Computed values

Y2CuPd [Fm-3m, #225] by MS2 => ΔHf -0.52 eV atom⁻¹
PbCrF6 [R-3m, #166] by LDA (remark: doubtful: it includes the strain energy of another functional's geometry) => ΔHf -2.61 eV atom⁻¹
Pb4Br4ICl3 [Cm, #8] by HSE (remark: doubtful: it includes the strain energy of another functional's geometry) => ΔHf -1.06 eV atom⁻¹
Li4SSe [R-3m] by r²SCAN => ΔHf -1.49 eV atom⁻¹
TaRu3Al2 [Cmmm, #65] by PET-OMat-S (machine-learned potential) => ΔHf -0.68 eV atom⁻¹
SnPtO4 [Cmmm, #65] by MACE-MPA-0 (machine-learned potential) => ΔHf -1.19 eV atom⁻¹
K3In2I5 [I4/mmm, #139] by r²SCAN => ΔHf -1.35 eV atom⁻¹
LaTiNi2Zn [I-4m2, #119] by r²SCAN+rVV10 => ΔHf -0.27 eV atom⁻¹
Cs2AuF [Cmcm, #63] by HSE => ΔHf -1.43 eV atom⁻¹
PtAlSi [F-43m, #216] by HSE => ΔHf -0.85 eV atom⁻¹
AlAsS3Se [P1, #1] by GGA-PBEsol => ΔHf -0.38 eV atom⁻¹
PbCdSnSe3 [P3m1, #156] by HSE => ΔHf -0.53 eV atom⁻¹